First-principles data

* BaSrPb4Te6 (C2/m), uniaxially strained by -3.6% along [010]: optB88-vdW (remark: doubtful: the k-points may have missed a band edge, or a crossing of bands) calculated bandgap energy 1.31 eV
* IrRhPt10 (I4/mmm), at 1.5 GPa: HSEsol calculated bandgap energy 0.00 eV
* BeMn3O6 (R3): PBEsol (remark: doubtful: the gap is so narrow that the bands may be crossed or inverted) calculated bandgap energy 0.03 eV
* Zn3SeTe2 (P3m1): OFR2 calculated bandgap energy 0.87 eV
* ScZrCuZn (P4mm): optB86b-vdW calculated bandgap energy 0.00 eV
* Sr2CaPbTe4 (P2/m), uniaxially strained by +1% along [001]: GW (G₀W₀@r2SCAN) calculated bandgap energy 2.98 eV
* FrCs3Cl4 (Cmmm): HSEsol calculated bandgap energy 5.89 eV
* Cr4N (Cmmm), at a pressure of 2.5 GPa: PBEsol+DMFT calculated bandgap energy 0.00 eV
* MgCu3B (Pm-3m), at the lattice parameters of MgNi3B: HSE06 calculated bandgap energy 0.00 eV
* CaInI3 (Cmcm): evGW0@PBEsol calculated bandgap energy 4.38 eV
* HfTaMo4 (Cmmm), at the lattice parameters of TiTaMo4: LDA calculated bandgap energy 0.00 eV
* BeSe (P42/mnm): PBEsol0 calculated bandgap energy 4.26 eV [experiment: BeSe (adamantine, F-43m): band gap = 4.3 eV (300 K)]
* In3Ga2As2Bi3 (R3m): HISS calculated bandgap energy 0.00 eV
* HfSnS2Te2 (P3m1), +1% uniaxial strain along [11-20]: LDA calculated bandgap energy 0.00 eV
* Nb4C3 (C2/m): HSE06 calculated bandgap energy 0.00 eV
* Hf2NbSe2Te4 (P3m1): HSE06+D3(BJ) calculated bandgap energy 0.00 eV
* MgZnO2 (P-4m2), ε_biax = -3% in the (001) plane: HSE06 calculated bandgap energy 3.40 eV [experiment: Mg0.5Zn0.5O (alloy): band gap = 4.5 eV (film)]
* K2NiCl4 (P4/mmm): r2SCAN (remark: doubtful: two programs disagree under PBEsol) calculated bandgap energy 0.85 eV
* BaAg2TiF8 (P2/m), (100) in-plane biaxial strain of +1.5%, no out-of-plane cell relaxation: LDA calculated bandgap energy 2.01 eV
* MoSeTe (R3m), (0001) in-plane biaxial strain of +3%, no out-of-plane cell relaxation: rev-vdW-DF2 calculated bandgap energy 0.46 eV
* zirconium monogermanide (F-43m): SCAN calculated bandgap energy 0.24 eV [experiment: ZrGe (Pnma): band gap = 0 eV (metallic, no gap)]
* Zr2N (P-31m), at the lattice parameters of Zr2O: r2SCAN calculated bandgap energy 0.00 eV
* Cd2SnPbGe2P2As2 (P1), ε_biax = +1.6% in the (100) plane: r2SCAN-L calculated bandgap energy 0.00 eV
* Sc2Ni3Pt (R-3m): r2SCAN calculated bandgap energy 0.00 eV